- the reaction CH2OH* → HCHO* + H* on Ru(10-11): rev-vdW-DF2 (remark: this method missed its lab check) intrinsic activation energy of the surface step, from the adsorbed reactant 0.61 eV
- MoOI2* → MoOI* + I* on Mo(111): r2SCAN+rVV10//rev-vdW-DF2 (remark: the same calculation in rev-vdW-DF2 missed its lab check; a bond is so stretched that an adsorbate may be little more than its pieces) intrinsic activation energy of the surface step, from the adsorbed reactant 0.20 eV
- breakup of adsorbed BOC(CF3)(CHC(CF3)(O)) into surface-bound hfac and one B adatom on the iridium (111) surface, hfac: hexafluoroacetylacetonate: optB88-vdW//rev-vdW-DF2 (remark: the same calculation in rev-vdW-DF2 missed its lab check; the barrier may be too low, as DFT didn't follow the whole path; a much lower path may exist) intrinsic activation energy of the surface step, from the adsorbed reactant 1.63 eV
- SiCl4* → SiCl3* + Cl* on Rh(211): rev-vdW-DF2 (remark: this method missed its lab check; the saddle is mainly another motion than the bond's breaking; further bonds break past the saddle) intrinsic activation energy of the surface step, from the adsorbed reactant 0.10 eV, apparent activation barrier, referenced to the gas-phase reactant -0.74 eV